Simulation summary

crystal & case & theory & remark & bond length averaged over the stretching bonds [Å] \\
\hline
α-cristobalite SiO2(101) surface with 4.9 single silanol groups per nm² & band of the antisymmetric C-H stretch of CH3 bonded to C (4 modes per cell) at the reacting site after the step O-H* + Hf(MeCp)2Me(OMe) → O-Hf(MeCp)2Me* + MeOH, 1.6 nm² per periodic cell & GGA-PBEsol & the product may have lower forms & 1.103 \\